Computed values

| Formula | Symmetry | Case | Theory | Remark | E(α = 1 μm⁻¹) [eV] |
|---|---|---|---|---|---|
| tetragonal MgAl2GeSb4 | I-4 | - | r2SCAN+rVV10 with independent particles and HSE06's gap, where absorption reaches 1 per μm | by direct transitions alone, 0.24 eV above the indirect gap | 0.86 |
| monoclinic K4TiSiS6 | Cm | gap: HSE06, wavelength: 589, thickness: 500 | r2SCAN with independent particles and HSE06's gap, where absorption reaches 1 per μm | - | 3.24 |
| monoclinic bismuth oxyiodide | C2/m | gap: HSE06, wavelength: 589, thickness: 500 | r2SCAN+D4 with independent particles and HSE06's gap, where absorption reaches 1 per μm | by direct transitions alone, 0.31 eV above the indirect gap | 2.51 |
| rhombohedral Sn2Sb2Te5 | R-3m | - | r2SCAN+rVV10 with independent particles and r2SCAN+rVV10's gap, where absorption reaches 1 per μm | by direct transitions alone, 0.11 eV above the indirect gap | 0.50 |